DFT results

triclinic HfZrO4 in P-1, substitutional Cr impurity at the Zr site, ordered phase of the alloy | DD-RSH-CAM | distance from the Cr atom to its nearest neighbour, O (charge -1) 1.92 Å | displacement of the Cr atom from the lattice site (charge -1) 0.26 Å | distance from the Cr atom to its nearest neighbour, O (charge -2) 1.99 Å | displacement of the Cr atom from the lattice site (charge -2) 0.48 Å
wurtzite BeO, substitutional Cr impurity at the Be site | DD-RSH-CAM (remark: this charge state isn't settled) | distance from the Cr atom to its nearest neighbour, O (charge -4) 1.95 Å | displacement of the Cr atom from the lattice site (charge -4) 0.09 Å
alpha-quartz SiO2 in P3221, Cr interstitial | DD-RSH-CAM | distance from the Cr atom to its nearest neighbour, O (charge +4) 1.93 Å | distance from the Cr atom to its nearest neighbour, O (charge +3) 1.93 Å | distance from the Cr atom to its nearest neighbour, O (charge +2) 2.00 Å | distance from the Cr atom to its nearest neighbour, O (charge +1) 2.11 Å | distance from the Cr atom to its nearest neighbour, O (charge 0) 1.91 Å | distance from the Cr atom to its nearest neighbour, O (charge -1) 2.24 Å
polar orthorhombic HfO2 in Pca21, substitutional Cr impurity at the Hf site | DD-RSH-CAM (remark: this charge state isn't settled) | distance from the Cr atom to its nearest neighbour, O (charge +1) 1.86 Å | displacement of the Cr atom from the lattice site (charge +1) 0.31 Å | distance from the Cr atom to its nearest neighbour, O (charge 0) 1.79 Å | displacement of the Cr atom from the lattice site (charge 0) 0.24 Å | distance from the Cr atom to its nearest neighbour, O (charge -1) 1.94 Å | displacement of the Cr atom from the lattice site (charge -1) 0.28 Å